With DD-RSH-CAM, we obtain for a Co substitutional on Nb (Co$_\text{Nb}$) in zeta-Nb$_2$O$_5$ (remark: less sure for a partly filled d or f shell; this method missed its lab check) a (+5/+4) charge transition level above the VBM of 0.78 eV, a (+5/+4) charge transition level below the CBM of 4.03 eV, a (+4/+3) charge transition level above the VBM of 1.26 eV, a (+4/+3) charge transition level below the CBM of 3.55 eV, a (+3/−1) charge transition level above the VBM of 2.06 eV and a (+3/−1) charge transition level below the CBM of 2.76 eV. Calculations on gaseous Sn(SH)2 (name: bis(sulfanyl)tin) with binary-encounter-Bethe (BEB) theory on G0W0 levels//ωB97X-D3(BJ) (remark: not checked against measurements) yield a 70 eV total electron ionisation (EI) cross-section of 13.2 Å², a 100 eV total electron ionisation (EI) cross-section of 12.1 Å², a 200 eV total electron ionisation (EI) cross-section of 8.73 Å², a 500 eV total electron ionisation (EI) cross-section of 4.77 Å² and a 1000 eV total electron ionisation (EI) cross-section of 2.80 Å². With PBEsol ΔSCF on r²SCAN geometries, we obtain for the Si–Be complex (Si$_\text{B}$–Be$_\text{B}$) in cubic BAs (F$\bar{4}$3m, No. 216) (charge 0, atom: Si with 4 As at 2.26 to 2.29 Å, part of the defect) (remark: such values missed their lab check; one k-point can split like atoms by about 0.3 eV; the frozen core may make Si's shifts 10 to 20% too large) a Si 2p BE shift referenced to the silicon-on-boron defect with charge +1 of -0.42 eV. With transition-state theory on r²SCAN+rVV10, we obtain for a single Co adatom on the Al(111) surface alloy with 25 at.% Ta in the outermost layer (remark: not checked against measurements; the adatom is metastable, as it's lower once it enters or rearranges the surface; functionals disagree on its spin; the added element's arrangement is assumed) a jump rate per path along the easiest diffusion direction at 25 °C of 4.1e+07 s⁻¹, a jump rate per path along the easiest diffusion direction at 100 °C of 3.5e+08 s⁻¹, a jump rate per path along the easiest diffusion direction at 250 °C of 3.9e+09 s⁻¹ and a jump rate per path along the easiest diffusion direction at 400 °C of 1.5e+10 s⁻¹. With r²SCAN+rVV10, we obtain for the removal of one surface atom as TaF(g) on F-adsorbed cubic TaN(100) (θ = 10.4 F/nm², initially adsorbate-free surface) (lateral cell area of 0.77 nm²) (remark: not checked against measurements; an upper bound; r2SCAN+rVV10's magnetism here may be an artefact; the starting surface has a lower form) an energy of removal at the most favourable site found, using surface ligands where any are needed of 7.90 eV. With r²SCAN+rVV10, we obtain for HF/hydroxylated β-Ga$_2$O$_3$(010) (HF coverage 2.9 nm⁻², initial terminal OH 5.8 nm⁻², initial bridging OH 5.8 nm⁻²) (lateral cell area of 1.37 nm²) (remark: the starting surface has a lower form) an average Bader charge, before surface modification, on surface O atoms that receive 1 added H of -1.26 e and a mean Bader charge of surface O bonded to 1 added H, after modification of -1.21 e. With HSE06, we obtain for the vacancy–Be complex (v$_\text{Ga}$–Be$_\text{Ga}$) in cubic GaAs (total spin moment of 2 μB in the -2 charge state and 1 μB in the -3 charge state) (remark: the pair isn't bound at some charges; such values missed their lab check) a free-to-bound emission linewidth at 0 K (electron capture in charge state -2) of 0.14 eV and a free-to-bound emission linewidth at 0 K (hole capture in charge state -3) of 0.08 eV. With one-shot HSE06 on r²SCAN+rVV10 orbitals and geometries, we obtain for a self-supporting (101)-cut sheet of tetragonal anatase (I41/amd) TiO$_2$ made up of 6 layers of cations (unpassivated slab, 2×1 in-plane supercell, 1 Ge in place of Ti per 39 Å², dopants in the outermost cation plane) (remark: not checked against measurements; the k-mesh can miss a band edge) an IP (surface near the dopants) of 8.50 eV and a VBM depth below the far-side vacuum level of 8.40 eV. With ωB97X-D3(BJ), we obtain for the Si(CH$_3$)$_4$···O pre-reaction complex for gas-phase abstraction leading to Si(CH$_2$)(CH$_3$)$_3$ + OH (total spin 1) a C-H bond length (bond that breaks during the reaction) of 1.10 angstrom, a Mayer bond order of the C–H bond broken in the reaction of 0.93, an O–H distance (bond formed in the reaction) of 2.61 angstrom and a Mayer bond order for the oxygen–hydrogen bond established in the course of the reaction of 0.00. Calculations on the band of the antisymmetric Mo-N stretch of N bonded to two C and Mo (mixed with the symmetric N-C stretch of CH3 bonded to N; rock of CH3 bonded to N; one mode per cell) at the reacting site after the step O-Mo(NMe2)3* → O-MoH(NMe2)2* + MeN=CH2 (earlier: Mo(NMe2)4 binds at O-H and loses NMe2 as HNMe2) on hydroxylated (101) face of α-cristobalite SiO$_2$ with 4.9 OH nm⁻² present as single silanols (lateral cell size 1.6 nm²) with rev-vdW-DF2 (remark: the product may have lower forms) yield an average length of the bonds undergoing the stretching vibration of 1.909 angstrom. Calculations on an Al vacancy near the interface of pseudomorphic Al0.5Ga0.5N on GaN(0001) (3.5 Å into the Al0.5Ga0.5N from interface 2, the N face, (000-1), of GaN against Al0.5Ga0.5N, at a site bonded to 4 N) with HISS (remark: one site in one model; the defect moves or rebonds away from this site; not converged with the cell's size; a broken-symmetry spin state; the same calculation in HSE06 missed its lab check) yield an effective electron correlation energy, U_eff, of the defect in charge state +2 of -0.92 eV. With HSE06, we obtain for O interstitial near the amorphous HfO$_2$/amorphous In$_2$O$_3$ interface (2.3 Å deep in the a-In$_2$O$_3$ layer measured from interface 2, with bonds to 1 In and 1 O when charged +2, and to 3 In when charged -2) (remark: one site in one model; the defect moves or rebonds away from this site; its depth differs with its charge) a M$_{tot}$ (spin) for charge state -2 of 0.00 Bohr magnetons, a shortest interatomic distance from the O atom to a bonded neighbour, In, charge state -2 of 2.046 angstrom and a partial charge of the oxygen atom from intrinsic atomic orbitals, charge state -2 of -0.85 e.